First-principles data

OSG (SiCOH) with two methyl groups per three Si atoms (modeled as Si27C18O45H54), reaction Si-CH3 + HBr → Si-Br + CH4 of one molecule with one Si-CH3 bond, in the reacted structure, from one site chosen for its low-lying saddle point, scissile bond 1.85 Å, target Si with a first shell of 3 O and 1 C, leaving C with 3 H and 1 Si at 110°, 111° and 112° to the scissile bond by r2SCAN+rVV10 (remark: the glass is a bond-switching model) -> Si–Br distance (attacked atom to the molecule's Br) 2.22 Å
hydrogenated amorphous silicon nitride (a-SiN:H, 20 at.% H, Si44N62H26 supercell), reaction Si-H + HBr → Si-Br + H2 of one molecule with one Si-H bond, at one 1.48 Å bond picked for a low transition state, with the attacked Si bonded to H at 1.48, N at 1.74, N at 1.75 and N at 1.78 Å, and the leaving H to 1 Si, in the product by r2SCAN+rVV10 (remark: the glass is a bond-switching model) -> Si–Br distance (attacked atom to the molecule's Br) 2.24 Å